Calculations on the reaction Hf(NMe2)4 → C8H23HfN4* + H* (by C-H scission, on the surface's metal atoms; Hf(NMe2)4 = tetrakis(dimethylamido)hafnium) at a full inhibitor layer of (dimethylamino)trimethylsilane (bound by SiMe3(NMe2) → SiC3H9* + C2H6N*; 1.1 per nm²), less one molecule per cell, on Ru(0001) + (2×2)-O_hcp at θ = 1/4 (1.76 nm² periodic slab model) with r2SCAN+rVV10 yield a C–H distance between the reacting atoms in the transition state of 1.33 Å, a H–Ru distance between the reacting atoms in the transition state of 1.79 Å and a C–Ru distance between the reacting atoms in the transition state of 2.29 Å.